Computed values

Formula	Symmetry	Method	Mean atomic volume [Å3/atom]
tetragonal Cr4 N4 Na1	I4/m	r2SCAN	10.4
triclinic B7 Br6 Cl8 Fe2 N7 Ni1 V4	P1	r2SCAN+rVV10	17.4
Mg7B	P-3m1	r2SCAN	20.0
monoclinic S1 Sb2 Se3 Sn1	P2₁/m	r2SCAN+rVV10	27.4